Calculated properties

Within r2SCAN+rVV10 with HSE06 band edges, Fd-3m ZrW2(110) on R3m GeTe(11-20) (remark: this method failed a lab check: a barrier's change between two metals on one substrate) is found to have an E$_F$ − E$_v$ at the interface of 0.11 eV.
a P6$_3$/mmc Hf(0001) contact on P$\bar{3}$m1 CaMg$_2$Bi$_2$(0001) was studied in r2SCAN+rVV10 with HSE06 band edges (remark: this method failed a lab check: a barrier's change between two metals on one substrate), where its E$_F$ − E$_v$ at the interface equals 0.06 eV.
an I4/mmm TiAl$_3$(112) contact on Pm$\bar{3}$m Sr$_3$BiN(100) was studied in r2SCAN+rVV10 with HSE06 band edges (remark: this method failed a lab check: a barrier's change between two metals on one substrate), where its E$_F$ − E$_v$ at the interface equals 0.29 eV.
Within r2SCAN with hybrid band edges, the Ba$_{0.8}$Si$_{0.2}$O$_{1.2}$/GaN insulator-semiconductor interface (remark: a learned potential made the glass; this method missed its lab check) is found to have a VBM of GaN relative to Ba$_{0.8}$Si$_{0.2}$O$_{1.2}$ of 0.195 eV.
P-62m Pd2Si(11-21) on R3m GeTe(11-20) was studied in r2SCAN+rVV10 with HSE06 band edges (remark: this method failed a lab check: a barrier's change between two metals on one substrate), where its E$_F$ − E$_v$ at the interface equals -0.13 eV.
Within r2SCAN with hybrid band edges, amorphous Sr0.8Dy0.2O1.1 on GaN (remark: a learned potential made the glass; 4f levels left out; this method missed its lab check) is found to have a VBM of GaN relative to Sr$_{0.8}$Dy$_{0.2}$O$_{1.1}$ of 0.188 eV.
Within r2SCAN with hybrid band edges, amorphous Ti0.9Nb0.1O2.05 on GaN (remark: a learned potential made the glass; this method missed its lab check) is found to have a VBM of GaN relative to Ti$_{0.9}$Nb$_{0.1}$O$_{2.05}$ of 1.136 eV.
Fm-3m TaN(100) on Pnma LaAsTe(101) was studied in r2SCAN+rVV10 with HSE06 band edges (remark: this method failed a lab check: a barrier's change between two metals on one substrate), where its E$_F$ − E$_v$ at the interface equals 0.27 eV.
Within r2SCAN with hybrid band edges, the Nb$_2$Si$_2$O$_9$/GaN insulator-semiconductor interface (remark: a learned potential made the glass; this method missed its lab check) is found to have a VBM of GaN relative to Nb$_2$Si$_2$O$_9$ of 1.865 eV.
the Sc$_{0.9}$Ca$_{0.1}$O$_{1.45}$/GaN insulator-semiconductor interface was studied in r2SCAN with hybrid band edges (remark: a learned potential made the glass; this method missed its lab check), where its VBM of GaN relative to Sc$_{0.9}$Ca$_{0.1}$O$_{1.45}$ equals 0.862 eV.
the Ca$_{0.4}$Ba$_{0.6}$O/GaN insulator-semiconductor interface was studied in r2SCAN with hybrid band edges (remark: a learned potential made the glass; this method missed its lab check), where its VBM of GaN relative to Ca0.4Ba0.6O equals -0.453 eV.
Within r2SCAN+rVV10 with HSE06 band edges, Fd-3m LiGa(111) on P-3m1 BaMg2Bi2(0001) (remark: this method failed a lab check: a barrier's change between two metals on one substrate) is found to have an E$_F$ − E$_v$ at the interface of 0.24 eV.
Within r2SCAN with hybrid band edges, the Nb$_2$Zr$_2$O$_9$/GaN insulator-semiconductor interface (remark: a learned potential made the glass; this method missed its lab check) is found to have a VBM of GaN relative to Nb$_2$Zr$_2$O$_9$ of 1.087 eV.
amorphous Al0.8Si0.2O1.37N0.15 on GaN was studied in r2SCAN with hybrid band edges (remark: a learned potential made the glass; this method missed its lab check), where its VBM of GaN relative to Al$_{0.8}$Si$_{0.2}$O$_{1.37}$N$_{0.15}$ equals 0.703 eV.
a Fm$\bar{3}$m Co(110) contact on R3m GeTe(11$\bar{2}$0) was studied in r2SCAN+rVV10 with HSE06 band edges (remark: this method failed a lab check: a barrier's change between two metals on one substrate), where its E$_F$ − E$_v$ at the interface equals 0.24 eV.
I4/mcm Nb5Si3(110) on R3m GeTe(11-20) was studied in r2SCAN+rVV10 with HSE06 band edges (remark: this method failed a lab check: a barrier's change between two metals on one substrate), where its E$_F$ − E$_v$ at the interface equals 0.09 eV.
Within r2SCAN with HSE06 band edges, Pd$_2$Si on an InAlP$_2$(110) substrate (remark: this method failed a lab check: a barrier's change between two contacts on one III–V crystal; this method failed a lab check: a barrier's change between two nitrides or other such compounds on Si or Ge) is found to have an E$_F$ − E$_v$ at the interface of 0.97 eV.
Within r2SCAN with hybrid band edges, the Al$_{0.6}$Sc$_{0.4}$O$_{1.29}$N$_{0.14}$/GaN insulator-semiconductor interface (remark: a learned potential made the glass; this method missed its lab check) is found to have a VBM of GaN relative to Al$_{0.6}$Sc$_{0.4}$O$_{1.29}$N$_{0.14}$ of 0.48 eV.
SiO2 on Si(001), abrupt model was studied in r2SCAN with HSE06 band edges (remark: the glass was annealed by switching bonds; this method missed its lab check), where its VBM of Si relative to SiO$_2$ equals 3.46 eV and its IPE threshold equals 3.72 eV.
an I4$_1$md NbP(001) contact on P6$_3$/mmc BaAgSb(10$\bar{1}$0) was studied in r2SCAN+rVV10 with HSE06 band edges (remark: this method failed a lab check: a barrier's change between two metals on one substrate), where its E$_F$ − E$_v$ at the interface equals -0.29 eV.
1L-antimonene in contact with IrTe$_2$ was studied in r2SCAN+rVV10 with HSE06 band edges (remark: this method failed a lab check: a barrier's change between two contacts, against spectra), where its E$_F$ − E$_v$ at the interface equals 0.539 eV.
Within r2SCAN+rVV10 with HSE06 band edges, P6/mmm TaB2(10-11) on R3m GeTe(11-20) (remark: this method failed a lab check: a barrier's change between two metals on one substrate) is found to have an E$_F$ − E$_v$ at the interface of -0.04 eV.
Within r2SCAN+rVV10 with HSE06 band edges, a P6$_3$/mmc AuSn(10$\bar{1}$1) contact on Pnma LaAsTe(101) (remark: this method failed a lab check: a barrier's change between two metals on one substrate) is found to have an E$_F$ − E$_v$ at the interface of 0.30 eV.
Within r2SCAN+rVV10 with HSE06 band edges, a Pm$\bar{3}$m TiRu(110) contact on R3m GeTe(11$\bar{2}$0) (remark: this method failed a lab check: a barrier's change between two metals on one substrate) is found to have an E$_F$ − E$_v$ at the interface of 0.17 eV.